Calculations on the band of the antisymmetric deformation of CH3 bonded to Si (4 modes per cell) at the reacting site after the step O-H* + SiMe2(NMe2)2 → O-SiMe2(NMe2)* + HNMe2 on low-cristobalite SiO2(101) (single-silanol coverage: 4.9 nm⁻²) (cell area 1.6 nm²) with rev-vdW-DF2 (remark: not checked against measurements; the product may have lower forms) yield an infrared intensity per cell for polarization perpendicular to the surface of 4.7 km/mol.

Calculations on the band of the Si-N stretch of NH2 bonded to Si (mixed with the motion of the slab's own bonds; rock of NH2 bonded to Si; one mode per cell) at the reacting site after the step N-MoF5* + N2H4 → N-MoF4(NHNH2)* + HF (earlier: MoF6 binds at N-H and loses F as HF; one surface proton had also moved) on β-Si3N4(0001) with 6.0 NH2/nm² and 6.0 NH/nm² (cell area 1.5 nm²) with rev-vdW-DF2 (remark: not checked against measurements; the product may have lower forms) yield an infrared intensity per cell for polarization perpendicular to the surface of 3.6 km/mol.

Calculations on the band of the rock of CH3 bonded to N (mixed with the rock of CH3 bonded to C; the lower in wavenumber of 2 such; 5 modes per cell) at the reacting site after the step Si-H* + Hf(NEtMe)4 → Si-Hf(NEtMe)3* + HNEtMe on Si(100)-(2×1):H with one H bonded to each Si of every dimer (cell area 1.2 nm²) with PBEsol (remark: not checked against measurements; the product may have lower forms; rough, from few k-points) yield an absolute IR intensity A per cell (E ∥ surface, both directions summed) of 13 km/mol.

Calculations on the band of the C-C stretch of CH bonded to two C (the 2nd highest in wavenumber of 3 such; one mode per cell) at the reacting site after the step OH* + aniline → NHPh* + H2O on hydroxylated monoclinic HfO2(-111), with 2.3 terminal OH and 2.3 bridging OH per nm² (1.3 nm² cell) with PBEsol (remark: not checked against measurements; the product may have lower forms) yield an infrared intensity per cell for polarization perpendicular to the surface of 0.1 km/mol.

With PBEsol, we obtain for the band of the bend of GeH bonded to three Ge (6 modes per cell) at the reacting site after the step O-H* + HfCl4 → O-HfCl3* + HCl on Ge(100)-(2×1) with coadsorbed OH and H (one pair per dimer, all OH along one edge of the dimer row) (cell area 1.3 nm²) (remark: not checked against measurements; the product may have lower forms) an infrared intensity per cell for polarization perpendicular to the surface of 4.3 km/mol.

With PBEsol, we obtain for the band of the Si-Si stretch of SiH2 bonded to Si (one mode per cell) at the reacting site after the step Si2H6(g) → Si2H5* + H* (at the two atoms of one dimer (bare Si and bare Si)) on clean Si0.75Ge0.25(001)-2×1 (cell area 2.4 nm²) (remark: not checked against measurements; the product may have lower forms; rough, from few k-points) an absolute IR intensity A per cell (E ∥ surface, both directions summed) of 11 km/mol.